DFT results

formula & space group & system & theory & calculated energy band gap [eV] & measured \\
\hline
Ge2Ru3SiZr3 & P-62m & - & HSE & 0.00 & - \\
Sc3Zr & - & (0001) film, about 8 Å thick, with Lu for the outermost Sc & HSE & 0.00 & - \\
FePbRh4SnZn & I-4m2 & - & HSE & 0.00 & - \\
Ag2Cl6Hf & P-31m & two-dimensional (2D) nanosheet, 4-layer & rVV10 & 2.42 & - \\
Cu3Ge & Pm-3m & - & GAM & 0.00 & - \\
W6Se3S & Amm2 & - & GFN1-xTB (tight binding) & 0.00 & - \\
Ag3BaY2(110) surface & P4/mmm & 7.9 Å thick film & DFT-LDA & 0.00 & - \\
Ca2O4Sn(100) surface & Pbam & 11.5 Å thick film & HSE12s & 3.28 & bulk Ca2O4Sn (Pbam): band gap = 5.05 eV \\
As3B2In2Sb & Cm & - & EV93 & 0.00 & - \\
CdO(0001) surface & P63/mmc & 7.1 Å thick film & r²SCAN+rVV10 & 0.76 & CdO (Fm-3m): optical gap = 2.3 eV (undoped) \\
FNbO3Rb2 & - & (100)-oriented film, with a thickness of about 10 Å & HSE & 1.86 & - \\
Zr10Ga6N & P-31m & - & HSE & 0.00 & - \\
Rh5Ta4(100) surface & I4/mmm & 16.8 Å thick film & HSE & 0.00 & - \\
PdTi & - & (100)-oriented film, t ≈ 11 Å, outermost Pd atoms replaced with Au & GGA-PBEsol & 0.00 & - \\
Bi2HgSn2(100) surface & P4/mbm & 12.9 Å thick film & r²SCAN & 0.00 & - \\
Ag4Al3(11-20) surface & R3m & 4.4 Å thick film & r²SCAN & 0.00 & - \\